{"compound": "monoclinic ordered Sn1.5SiGe0.5N4", "space_group": "Cm", "method": "GGA-PBEsol", "volume per atom [Å3/atom]": 11}